Calculated properties

With r2SCAN+rVV10, we obtain for the fluorinated (0001) face of wurtzite-structure ZnO bearing 5.6 fluorine bridges per square nanometer, plus 2 fluorine atoms in place of each of 1.8 oxygen atoms per square nanometer (1.08 nm² cell) (remark: a rebuilt layer, which a real surface needn't reach; the polar slab has an unscreened field) a number of severed backbonds in the slab cell of 2.

Calculations on a rearranged form of bare C54-TiSi2(001), after adsorbing 7.7 Cl per nm² (1.57 nm² cell) with r2SCAN+rVV10 (remark: a rebuilt layer, which a real surface needn't reach) yield a number of severed backbonds in the slab cell of 13.

Calculations on initially bare Si(100), with buckled dimers (p(2×2)), after adsorbing 8.5 Br per nm² (1.18 nm² cell) with r2SCAN+rVV10 (remark: a rebuilt layer, which a real surface needn't reach) yield a number of severed backbonds in the slab cell of 3.

With r2SCAN+rVV10, we obtain for hydroxylated rutile SnO2(110), with 4.7 terminal OH and 4.7 bridging OH per nm², after adsorbing 3.1 HF per nm² (1.29 nm² cell) (remark: sensitive to the slab's thickness) a number of severed backbonds in the slab cell of 0.0.

With r2SCAN+rVV10, we obtain for I-exchanged Ge(111):H (one H per top Ge atom) with 0.8 H per nm² converted to I (1.25 nm² cell) a number of severed backbonds in the slab cell of 0.0.

With r2SCAN+rVV10, we obtain for Al(110) + 8.9 N/nm² (adsorbed on the bare surface) (0.90 nm² cell) (remark: a rebuilt layer, which a real surface needn't reach) a number of severed backbonds in the slab cell of 31.

With r2SCAN+rVV10, we obtain for OH-bearing a-SiO2 + 1.4 HCl(ads)/nm² in a rearranged geometry (1.45 nm² cell) (remark: a rebuilt layer, which a real surface needn't reach; one patch of a glass that a learned potential made) a number of severed backbonds in the slab cell of 2.

With r2SCAN+rVV10, we obtain for the previously adsorbate-free (10-10) face of GaN loaded with 1.0 HCl per square nanometer (0.99 nm² cell) a number of severed backbonds in the slab cell of 0.0.

With r2SCAN+rVV10, we obtain for (111)-oriented bixbyite-phase Y2O3 with HF adsorbed on its previously bare surface at an areal density of 9.3 nm⁻² (1.94 nm² cell) (remark: a rebuilt layer, which a real surface needn't reach) a number of severed backbonds in the slab cell of 13.

Calculations on AlN(10-10), with one F on each top Al and one H on each top N, after adsorbing 8.6 HF per nm² (0.93 nm² cell) with r2SCAN+rVV10 (remark: a rebuilt layer, which a real surface needn't reach) yield a number of severed backbonds in the slab cell of 8.

With r2SCAN+rVV10, we obtain for Rh(100) + 0.9 O/nm² (adsorbed on the bare surface) (1.15 nm² cell) (remark: its electronic state is in doubt) a number of severed backbonds in the slab cell of 0.0.

With r2SCAN+rVV10, we obtain for Ru(0001), with a quarter layer of O in hcp hollows (2×2), after adsorbing 11.9 F per nm² (1.01 nm² cell) (remark: a rebuilt layer, which a real surface needn't reach) a number of severed backbonds in the slab cell of 11.

With r2SCAN+rVV10, we obtain for Mo(110)-(2×1)-O (0.5 ML, threefold hollow sites) after adsorption of 7.2 Cl atoms/nm² (1.12 nm² cell) (remark: a rebuilt layer, which a real surface needn't reach) a number of severed backbonds in the slab cell of 6.

Calculations on pristine rutile TiO2(110) after substitution of 2 Cl for each of 0.9 O/nm² (1.15 nm² cell) with r2SCAN+rVV10 (remark: a rebuilt layer, which a real surface needn't reach; sensitive to the slab's thickness) yield a number of severed backbonds in the slab cell of 1.

Calculations on Pt(111) + 3.7 H/nm² (adsorbed on the bare surface) (0.80 nm² cell) with r2SCAN+rVV10 (remark: r2SCAN+rVV10's magnetism here may be an artefact) yield a number of severed backbonds in the slab cell of 0.0.

Calculations on Si0.5Ge0.5(100)-(2×1), with one H on each dimer atom, after replacing 1.6 H per nm² by Cl (1.23 nm² cell) with r2SCAN+rVV10 (remark: one random arrangement of the alloy) yield a number of severed backbonds in the slab cell of 0.0.